Compound  Space group  Method  Electronic DOS in a window of about ±0.4 eV centered on the Fermi energy [states/eV per atom]
trigonal Ti3CAsN  #164  DFT (PBEsol)  0.398
monoclinic ordered HfTaSe3.5Te0.5  #6  rVV10  0.404